DFT results

At the DFT (PBEsol) level, NiSi in No. 59 (sheared by +1.5% between the [010] and [100] axes) shows a minimum optical phonon frequency ω_min at the Γ point (imaginary modes negative) of 179.8 cm-1. In experiments on unstrained PbNb2O6 (phase not stated), the density is 6.6 g/cm³ (298 K). According to hybrid DFT (HSE06), PbNb2O6 in No. 12 ((001) biaxial strain, ε = -3%) has a unit-cell parameter a of 9.708 Å, a cell length b of 3.738 Å, a unit-cell parameter c of 7.697 Å, a density ρ of 6.265 g/cc, a mean nearest-neighbour distance of 1.923 Å and a shortest Pb nearest-neighbour distance of 2.533 Å. At the optB86b-vdW level, ordered ScAl0.5In1.5Se3 in No. 8 (remark: doubtful: it includes the strain energy of another functional's geometry) shows a ΔH_f of -1.01 eV/atom. According to DFT (PBEsol), ordered K1.5Rb0.5InSb in No. 6 (with the lattice vectors of K3RbAg2Sb2) (remark: without LO-TO splitting) has a maximum zone-center phonon frequency (no LO-TO splitting) of 162 cm-1.